According to HSE06 + spin-orbit coupling, the junction between InAs and Al0.6875Ga0.3125As0.5625Sb0.4375, strained to InP (001) has an electron barrier from the first layer into the second of 1.14 eV, a hole barrier from the first layer into the second of 0.0696 eV, a calculated first layer's gap of 0.319 eV and a calculated second layer's gap of 1.53 eV.